antiperovskite AlCTi3, +2.4% biaxial strain parallel to (001) by WC (remark: without LO-TO splitting) → top zone-centre optical mode 729 cm-1
F3GaK (P-1, triclinic) by vdW-DF2 → mean atomic volume 18.2 Å³ per atom
Ni3Sn4 (C2/m, monoclinic), at 20 GPa by r2SCAN → lowest Γ-point phonon frequency excluding acoustic modes (imaginary reported as negative) 114.2 cm-1
SZr2 (P6_3/mmc, hexagonal) by r2SCAN → B_0 125 GPa